* AlB2-type manganese diboride: PBEsol (remark: not the ground state) mean density of states in a window of roughly ±0.2 eV centred on EF 0.310 states/eV per atom, mean Fermi velocity ⟨vF⟩ 4.936 10⁵ m/s, spin polarization near EF -0.99 %, GH 186.7 GPa, Young's modulus E in the Hill approximation 459.8 GPa, stiffness matrix element C11 644.6 GPa
* intermetallic NiPt2Cu4 (R3m): EAM (force field) lowest optical phonon frequency at Γ (imaginary shown as negative) 37.96 cm-1
* Fe2AlSi (iron aluminum silicide) (P4/mmm): HSE06 Debye temperature (elastic) 742.9 K
* ordered Hf0.5Zr0.5S1.5Te0.5 (P3m1): vdW-DF-C09 mean density of states in a window of roughly ±0.2 eV centred on EF 0.263 states/eV per atom
* intermetallic Ni5PtAl2 (I4/mmm): PET-OMat-S (machine-learned potential) formation energy -0.49 eV atom⁻¹
* VInSbF6 (P3), moments aligned in the same direction: PBEsol magnetization M 0.33 μB/atom
* KNiO6I (P312), uniaxial ε_[0001] = +2.4%, ε⊥ = 0: vdW-DF-C09 E(ε) − E(0) 1.373 meV atom⁻¹, tension-positive uniaxial stress 1.230 GPa
* RbMoO3Cl (P2_1/m): MACE-MPA-0 (machine-learned potential) (remark: without LO-TO splitting) top zone-centre optical mode 929 cm-1